Computed values

HSE06 on r²SCAN+rVV10 geometries gives wurtzite-type GaN with zinc substituted on 25% and zirconium on 25% of the cation sites (σ = 0, Ga$_{24}$Zn$_{12}$Zr$_{12}$N$_{48}$ SQS (one configuration), homogeneous P reversal, wurtzite → h-BN-like → inverted wurtzite) (remark: not checked against measurements) a transition-state energy for polarization switching, relative to the initial polar state of 191.2 meV per formula unit. r²SCAN+rVV10 predicts that wurtzite Al$_{0.75}$Sc$_{0.25}$N with 16.7% Ga on the cation sublattice ((0001) film biaxially strained by +1%, one Al$_{28}$Sc$_{12}$Ga$_8$N$_{48}$ SQS, P reversal in 48 f.u., lowest path found, path unconstrained) (remark: not checked against measurements) has a transition-state energy for polarization switching, relative to the initial polar state of 77.5 meV per formula unit. DFT-r2SCAN gives wurtzite GaN with 25% Sc on the cation sublattice ((0001) film biaxially strained by +3%, one Ga$_{36}$Sc$_{12}$N$_{48}$ SQS, P reversal in 48 f.u., lowest path found, path unconstrained) (remark: not checked against measurements) a transition-state energy for polarization switching, relative to the initial polar state of 72.7 meV per formula unit. r²SCAN+rVV10 gives polar orthorhombic (Pca21) Hf0.5Zr0.5O2 with In on 18.8% of the cation sites and compensating vacancies on 4.69% of the O sites (stress-free, one quasi-random Hf13Zr13In6O61 cell, uniform polarization reversal with the polar and spacer layers swapping roles) (remark: not checked against measurements; the polar phase is strongly distorted; a more distorted form of the stress-free polar phase is lower) a transition-state energy for polarization switching, relative to the initial polar state of 40.6 meV per formula unit, a ΔE between final and initial polarization states, E$_{final}$ − E$_{initial}$, with dopants kept on their original sites of 39.8 meV per formula unit and a spontaneous polarization P$_s$ (half the switched charge along c) of 38.3 μC/cm2. DFT-PBEsol predicts that Hf$_{0.5}$Zr$_{0.5}$O$_2$:(Al,F) in the polar Pca2₁ phase, 3.12% cation-site Al and 1.56% anion-site F (unstressed, one Zr$_{16}$Hf$_{15}$AlO$_{63}$F SQS, uniform polarization inversion, SA-type oxygen displacement across the cation planes, Pbcm structure on the path) (remark: not checked against measurements) has a transition-state energy for polarization switching, relative to the initial polar state of 144.1 meV per formula unit, a ΔE between final and initial polarization states, E$_{final}$ − E$_{initial}$, with dopants kept on their original sites of 0.8 meV per formula unit and a spontaneous polarization P$_s$ (half the switched charge along c) of 69.0 μC/cm2. HSE06 on r²SCAN+rVV10 geometries gives polar orthorhombic (Pca21) ZrO$_2$ with Sr on 3.12% of the cation sites and compensating vacancies on 1.56% of the O sites (-1% biaxially strained (111) film, disorder represented by a single Zr$_{31}$SrO$_{63}$ SQS, concerted polarization flip, polar and spacer layers exchanging roles) (remark: not checked against measurements) a transition-state energy for polarization switching, relative to the initial polar state of 40.7 meV per formula unit. DFT (LDA) predicts that Pca2₁ ZrO$_2$ with 6.25% Ce on the cation sites (biaxially strained (-1%) (001) film, single Zr$_{30}$Ce$_2$O$_{64}$ SQS, coherent polarization reversal, O-crossing path through Pbcm (cation planes traversed)) (remark: not checked against measurements) has a transition-state energy for polarization switching, relative to the initial polar state of 128.0 meV per formula unit, a ΔE between final and initial polarization states, E$_{final}$ − E$_{initial}$, with dopants kept on their original sites of -0.2 meV per formula unit and a spontaneous polarization P$_s$ (half the switched charge along c) of 68.5 μC/cm2. DFT-PBEsol gives polar o-ZrO$_2$ co-doped on the cation sublattice with Y (12.5%) and Nb (12.5%) (zero stress, one Zr$_{24}$Y$_4$Nb$_4$O$_{64}$ SQS supercell, best unconstrained minimum-energy path found for switching 32 f.u.) (remark: not checked against measurements) a transition-state energy for polarization switching, relative to the initial polar state of 15.9 meV per formula unit. r²SCAN+rVV10 predicts that wurtzite AlN with Sc on 25% of the cation sites ((0001) film at -3% biaxial strain, one quasi-random Al36Sc12N48 cell, uniform polarization reversal through the layered hexagonal structure) (remark: not checked against measurements) has a transition-state energy for polarization switching, relative to the initial polar state of 529.9 meV per formula unit and a ΔE between final and initial polarization states, E$_{final}$ − E$_{initial}$, with dopants kept on their original sites of 4.1 meV per formula unit. DFT-r2SCAN predicts that polar orthorhombic (Pca21) Hf0.5Zr0.5O2 with Pb on 6.25% of the cation sites and compensating vacancies on 3.12% of the O sites (stress-free, one quasi-random Hf15Zr15Pb2O62 cell, uniform polarization reversal with oxygen crossing the cation planes, through Pbcm) (remark: not checked against measurements) has a transition-state energy for polarization switching, relative to the initial polar state of 141.7 meV per formula unit, a ΔE between final and initial polarization states, E$_{final}$ − E$_{initial}$, with dopants kept on their original sites of 1.4 meV per formula unit and a spontaneous polarization P$_s$ (half the switched charge along c) of 65.0 μC/cm2. r²SCAN+rVV10 gives orthorhombic Pca2_1 Hf$_{0.5}$Zr$_{0.5}$O$_2$ with Gd and Sc on 3.12% and 3.12% of the cation sites and compensating V_O on 1.56% of the O sites (σ = 0, one Hf$_{15}$Zr$_{15}$GdScO$_{63}$ SQS supercell, coherent polarization reversal with polar/spacer layer exchange) (remark: not checked against measurements; the band's highest image may be no saddle; another path to the same state is lower) a transition-state energy for polarization switching, relative to the initial polar state of 98.4 meV per formula unit. DFT-r2SCAN gives polar orthorhombic (Pca21) ZrO$_2$ with Ba on 3.12% of the cation sites and compensating vacancies on 1.56% of the O sites (+2% biaxially strained (001) film, disorder represented by a single Zr$_{31}$BaO$_{63}$ SQS, concerted polarization flip, polar and spacer layers exchanging roles) (remark: not checked against measurements) a transition-state energy for polarization switching, relative to the initial polar state of 17.9 meV per formula unit, a ΔE between final and initial polarization states, E$_{final}$ − E$_{initial}$, with dopants kept on their original sites of 16.4 meV per formula unit and a spontaneous polarization P$_s$ (half the switched charge along c) of 37.5 μC/cm2.